Simulation summary

AM05 predicts that YTiPt6 (space group P4/mmm, No. 123) (remark: doubtful: it includes the strain energy of another functional's geometry) has a formation energy of -0.93 eV per atom.

SCAN gives a sheet of SnS2 an ionization energy of 7.12 eV.

hybrid DFT (HSE06) predicts that ZnCdGe2P2As2 (space group C2) has a volume per atom of 22.6 A^3/atom.

hybrid DFT (HSE06) predicts that BiGaO2S (space group P4mm, No. 99) has a formation energy of -1.25 eV per atom.